First-principles data

Zn7Ga24O4N26 [Imm2], (010) surface; DFT (r2SCAN) (remark: may be polar); γ_surf 0.61 J/m^2
K4Pd2PoSe2S (0 0 1) [Pmm2]; r²SCAN+rVV10 (remark: may be polar); γ_surf 0.48 J/m^2